DFT results

epsilon-Ag2V4O11 was studied in r2SCAN, where its shortest V–O bond length equals 1.60 Å and its shortest Ag–O bond length equals 2.31 Å. Within r2SCAN, MgGa3 (I4/mmm) is found to have a distance between nearest gallium atoms of 2.89 Å and a shortest Mg–Ga bond length of 2.89 Å. Within r2SCAN, Ce5Ho3N8 (R-3m) is found to have a shortest Ho–N bond length of 2.46 Å and a shortest Ce–N bond length of 2.49 Å. Sr2Pt3Si (Pmm2, no. 25) was studied in r2SCAN, where its shortest Pt–Si bond length equals 2.28 Å, its distance between nearest platinum atoms equals 2.60 Å and its shortest Sr–Pt bond length equals 3.14 Å.